hybrid DFT (HSE06) run on K2PdS2 [Immm] finished: theoretical band-gap energy = 2.25 eV
DFT (PBEsol) run on SrRhGa₃ [I4mm, No. 107] finished: theoretical band-gap energy = 0.00 eV
DFT-LDA run on HfSSe [C2/m, No. 12], 2D sheet, 5 layers thick finished: electron affinity = 5.41 eV
OFR2 run on Hf₄InGaN₂ [P6̄m2, No. 187] finished: DOS within ~0.4 eV of E_F = 0.331 states/eV per atom
hybrid DFT (HSE06) run on Ag₉In₂Bi [P4/mmm, No. 123], neutral In-site vacancy, calculated in a cell of 24 atoms finished: DOS within ~0.4 eV of E_F = 0.262 states/eV per atom
DFT (r2SCAN) run on orthorhombic neptunium(001) surface, 3.5-Å-thick slab finished: DOS within ~0.2 eV of E_F = 3.304 states/eV per atom
DFT (r2SCAN) run on delafossite CuAlO2 [R-3m], Sc substituting for Cu, 1 in 16 finished: substitution energy E_sub = -0.64 eV
rVV10 run on PtSTe [Pm], Se substituting for S (site 3 of 4), 1 in 16 finished: substitution energy E_sub = 0.08 eV